DFT results

crystal & functional & remark & minimum energy thermochemically required for the reaction at 0 K [eV] \\
\hline
dissociative electron ionisation of an isolated BH$_{2}$(CO) molecule into BH(CO)⁺, atomic hydrogen and 2 outgoing electrons & r2SCAN-D4//ωB97X-D3(BJ) & not checked against measurements & 13.14 \\
the gas-phase dissociative ionization e⁻ + SiF2(NHMe) → SiF2⁺ + NHMe + 2 e⁻ & r2SCAN-D4//ωB97X-D3(BJ) & not checked against measurements & 12.87 \\
dissociative electron attachment to gas-phase SiFI3 yielding I⁻ and SiFI2 & r2SCAN-D4//ωB97X-D3(BJ) & not checked against measurements & -0.13 \\
dissociative electron ionisation of an isolated ZnHF molecule into ZnF⁺, atomic hydrogen and 2 outgoing electrons & r2SCAN-D4//ωB97X-D3(BJ) & not checked against measurements & 13.07 \\
gas-phase dissociative ionization e⁻ + ZrCl3(NHMe) → ZrCl3⁺ + NHMe + 2 e⁻ & CCSD(T)//ωB97X-D3(BJ) & not checked against measurements & 11.99 \\
reaction SiCl$_{2}$I$_{2}$(g) + e⁻ → SiClI$_{2}$⁺(g) + Cl⁻(g) + e⁻ & PBE0-D3(BJ)//ωB97X-D3(BJ) & not checked against measurements & 8.25 \\
the gas-phase ion-pair formation e⁻ + MgCl(OEt) → MgCl⁻ + OEt⁺ (rearranged) + e⁻ & PBE0-D3(BJ)//ωB97X-D3(BJ) & not checked against measurements & 8.62 \\
the gas-phase ion-pair formation e⁻ + Al(OiPr) → Al⁺ + OiPr⁻ + e⁻ & B2GP-PLYP-D3(BJ)//ωB97X-D3(BJ) & not checked against measurements & 9.24 \\